1. splitting of the Si–Si bond of the Si model cluster SiH(SiH3)2-SiH3 by HF acting with HCl under aqueous conditions, 3 more waters included explicitly, 1 mol dm⁻³ etchant with its components already associated, proceeds directly with no adduct: ωB97M-V/C-PCM//B3LYP-D4 (remark: this method missed its lab check) Gibbs free energy barrier at 25 °C (largest rise from the reactants or any preceding minimum) 142.2 kJ mol⁻¹, log₁₀(k_TST/s⁻¹) per bond (25 °C, [preassociated etchant] = 1 M) -12.1
2. amorphous Al2O3 with 7.2 OH per nm², reaction O-H* + MoO2Cl2 → O-MoO2Cl* + HCl at a full inhibitor layer of butylamine (bound by BuNH2 + OH* → C4H10N* + H2O; 3.6 per nm²), less one molecule per cell,, 1.11 nm² cell: optB88-vdW//r2SCAN+rVV10 (remark: not checked against measurements; one patch of a glass that a learned potential made; the slab has a lower form) energy of the adsorbed products relative to the separated reactants -1.08 eV
3. reaction RuO(EtCp)* → Ru(EtCp)* + O* on Ru(10-15): RPBE//rev-vdW-DF2 (remark: this method puts whole depositions too far uphill) reaction energy for separately adsorbed reactants and products -1.06 eV
4. Cl_O defect in melt-quenched amorphous InGaZnO4 (quench rate: 3 K/ps), fourfold-coordinated O site, originally 1.88 Å from Ga, 2.02 and 2.10 Å from two Zn, 2.29 Å from In, Fermi level at the bottom of the conduction band, ½Cl2 and ½O2 as references: HISS (remark: a learned potential made the glass; not checked against measurements; one site in one model; includes a lasting rearrangement of the glass) E^f (q = +1) 2.07 eV, E^f (q = -1) 3.53 eV
5. In-Ga-O in the amorphous phase (In:Ga at. ratio 2:1), O atom (bonded to 2 In and 2 Ga at 2.03 to 2.21 Å), quenched structure 2, no defects: HSE06 on r2SCAN geometries (remark: such values missed their lab check; a learned potential made the glass; the sign means little, as η is near 1) ¹⁷O quadrupole coupling C_Q (eQV_zz/h) -3.02 MHz
6. hafnium zirconate (HfZrO4) in Pc, monoclinic, Hf vacancy complexed with H at an interstitial site, polar orthorhombic phase, Hf and Zr in alternate (001) planes, charge -3, atom: O with 2 Zr at 2.04 to 2.16 Å and 1 Hf at 2.07 Å, 2.4 Å from the defect: r2SCAN ΔSCF (remark: such values missed their lab check) O 1s core-level shift relative to the same site in the perfect crystal -1.15 eV, O 1s XPS chemical shift vs. the mean of all oxygen sites in the defect-free crystal -0.92 eV, initial-state term of ΔEB(O 1s) (defective minus perfect crystal, same site) -1.10 eV, core-hole screening component of the oxygen 1s XPS chemical shift vs. the same crystallographic site in the defect-free crystal -0.05 eV
7. Pt2Al3 in P-3m1, randomly placed Al vacancies, 6.0 per 100 lattice sites, or 10% of the Al sites, atoms at rest, averaged over directions: r2SCAN + Kubo-Greenwood on PBEsol geometries (remark: not checked against measurements; spin-orbit coupling, which is left out, would probably raise it) residual resistivity ρ0 49.2 micro-ohm cm, residual electrical resistivity normalized by defect concentration 8.2 μΩ cm per % of sites
8. gas-phase insertion MoH2Cp2 + SiF2 → MoH(SiHF2)Cp2: r2SCAN-D4//ωB97X-D3(BJ) (remark: the same calculation in ωB97M-V missed its lab check on activation energies; part of the path wasn't followed, so the barrier may be higher) singlet TS enthalpy at 298 K with respect to the isolated reactants -4.3 kJ mol⁻¹
9. tetragonal (P42/nmc) Hf0.5Zr0.5O2 co-doped with Y on 12.5% and Ge on 6.25% of the cation sites, with compensating vacancies on 3.12% of the O sites, stress-free, Hf13Zr13Y4Ge2O62 SQS supercell, one configuration: HSE06 on r2SCAN+rVV10 geometries (remark: the same calculation in r2SCAN+rVV10 missed its lab check) energy relative to the polar orthorhombic Pca2_1 phase -34.1 meV per formula unit
10. pristine Mo(110), O atom (bonded to H and C, and to 2 Mo of the surface) of intact adsorbed iPrOH, coverage 0.89 × 10¹⁴ cm⁻²: r2SCAN+rVV10 bond distance R(O–H) 0.97 Å, bond distance R(O–C) 1.49 Å, minimum adsorbate–substrate bond length d(O–Mo) 2.35 Å, longest adsorbate–surface O–Mo bond 2.38 Å, height along the surface normal, measured from the adsorbate-free slab's topmost heavy atom 2.0 Å
11. AlMe2Cl adsorbed on the bare AlN(10-10) surface, molecularly adsorbed at 1.08 per nm²: RPA+rSE@PBEsol//r2SCAN+rVV10 (remark: not checked against measurements; counts from the monomer, though the vapour can be largely dimers; at best metastable, as a reacted form is lower in r2SCAN+rVV10) binding energy to the surface (negative if bound) -3.22 eV
12. surface reaction Al(CH2CHCH2)I2_ads → AlI2_ads + CH2CHCH2_ads at the Al/Ir-terminated (110) surface of IrAl: RPBE//rev-vdW-DF2 (remark: this method puts whole depositions too far uphill) reaction energy for separately adsorbed reactants and products -0.28 eV